formula, symmetry, system, functional, result
GaSb, F-43m, "recoiling Ga atom, bonded to 4 Sb, 144-atom cell at 0 K, kicked about 3° off [100], 53° from pointing at a bonded neighbour, on a line that passes 2.0 Å from the Sb atom 4.7 Å ahead, one trajectory after a recoil of 13.1 eV", r2SCAN molecular dynamics, elapsed time t at peak PE 228.3 fs; recoil atom displacement at peak potential energy 4.57 Å; d_min(Ga–Ga) reached in the cell 2.01 Å; minimum Ga–Sb pair separation r_min attained in the simulation box 2.14 Å; d_min(Sb–Sb) reached in the cell 2.66 Å
Si2N2O, -, "recoiling N atom, sinoite structure, axes c < b < a, bonded to 3 Si, 200-atom cell at 0 K, kicked along [0.24 -0.08 -1], 35° from pointing at a bonded neighbour, on a line that passes 1.0 Å from the Si atom 1.4 Å ahead, one trajectory after a recoil of 20.6 eV", r2SCAN molecular dynamics, elapsed time t at peak PE 56.7 fs; recoil atom displacement at peak potential energy 2.74 Å; d_min(N–N) reached in the cell 2.12 Å; minimum N–O pair separation r_min attained in the simulation box 1.40 Å; minimum N–Si pair separation r_min attained in the simulation box 1.29 Å; d_min(O–O) reached in the cell 2.44 Å